Calculated properties

Compound & Symmetry & System & Method & Theoretical E_gap [eV] \\
\hline
Ba2InTaO6 & P4/mmm & -0.5% biaxial strain in the (110) plane & HSE06@PBE & 2.3 \\
CuY₃S₃TeSe & P6̄ & keeping the NaY₃S₃TeSe lattice & DFT-PBE & 1.3 \\